DFT results

Task: estimate the r2SCAN-D4/SMD//B3LYP-D4 with no outer waters result for the aqueous conversion of [Co(C4H4O6)(H2O)4]⁺ (octahedral, singlet, ligand bound by 1 alcohol O and 1 carboxyl O, protonated at alcohol O and carboxyl O) to [Co(C4H4O6)(H2O)3]⁺ (octahedral, singlet, ligand bound by 1 alcohol OH and 2 carboxyl O, protonated at alcohol O and coordinated alcohol O) (balanced by liquid water; ligand, in any protonation state: L-tartrate) (remark: not checked against measurements).
Answer: standard Gibbs energy change at 25 °C 14.8 kJ/mol